r²SCAN run on vanadium tungsten sulfide V₅W₄S (Cmcm) finished: bulk modulus = 249 GPa
r²SCAN run on rhenium technetium carbide Re₃TcC₂ (Pmc2₁) finished: bulk modulus = 410 GPa
GGA-PBEsol run on manganese zinc boride Mn₃ZnB₄ (Pmmm) finished: bulk modulus = 216 GPa
r²SCAN+rVV10 run on molybdenite (molybdenum(IV) sulfide) (P6₃/mmc) finished: bulk modulus = 55 GPa [expt.: bulk modulus = 53.4 GPa]